Simulation summary

At the PBEsol level, VTi3C3N (R3m) shows an enthalpy of formation of -1.1 eV per atom. According to AM05, Ga2GeSe (I-42d) has an enthalpy of formation of -0.3 eV per atom. According to PBEsol, Ti6Mo3WRh2 (I4mm) has an enthalpy of formation of -0.3 eV per atom. According to HSE06, HfPdNiAl (P63mc) (remark: doubtful: it includes the strain energy of another functional's geometry) has an enthalpy of formation of -0.8 eV per atom. According to PBEsol, InGa2AsSb2 (Imm2) has an enthalpy of formation of -0.2 eV per atom. According to r2SCAN, MnPt5Ni6 (Cmmm) (remark: doubtful) has an enthalpy of formation of -0.2 eV per atom. At the AM05 level, Cu3NiTe4 (P-43m) shows an enthalpy of formation of 0.1 eV per atom. At the PBEsol level, MgTiIrGa (F-43m) shows an enthalpy of formation of -0.6 eV per atom. At the MS1 level, CaCuBi (Pnma) (remark: doubtful: it includes the strain energy of another functional's geometry) shows an enthalpy of formation of -0.5 eV per atom. At the HSE06 level, Ca2AgGaSe4 (I-42m) shows an enthalpy of formation of -1.2 eV per atom. According to PBEsol, CoAg3Cu2 (C2/m) has an enthalpy of formation of 0.2 eV per atom. At the r2SCAN level, beta-barium fluorozirconate shows an enthalpy of formation of -4.2 eV per atom. According to WC, BaZn2Al5 (Immm) (remark: doubtful: it includes the strain energy of another functional's geometry) has an enthalpy of formation of -0.2 eV per atom. At the r2SCAN level, CaPb2SnTeS3 (Pm) shows an enthalpy of formation of -1.0 eV per atom. At the HSE06 level, Mg2ZnBN3 (P63/mmc) shows an enthalpy of formation of -0.7 eV per atom. According to MACE-MPA-0 (machine-learned potential), Mg2SiGeO6 (C2/m) has an enthalpy of formation of -2.4 eV per atom. At the PBEsol level, Ti5WZn2 (I4/mmm) shows an enthalpy of formation of -0.1 eV per atom. At the PBEsol level, NdIr2Ge2 (P4/nmm) shows an enthalpy of formation of -0.5 eV per atom. At the r2SCAN level, diyttrium triselenide (R-3c) shows an enthalpy of formation of -2.2 eV per atom. At the r2SCAN+rVV10 level, W2Te3S (Cm) shows an enthalpy of formation of -0.3 eV per atom. At the PBEsol level, Cd2ZnSeSTe (Cm) shows an enthalpy of formation of -0.5 eV per atom. At the SevenNet-0 (machine-learned potential) level, RbLiZnO2 (C2/m) shows an enthalpy of formation of -1.5 eV per atom. At the HSE06 level, Sn6SiO8 (F-43m) shows an enthalpy of formation of -1.5 eV per atom. According to HSE06, Ni3AgCu2Al8 (Pm) has an enthalpy of formation of -0.2 eV per atom.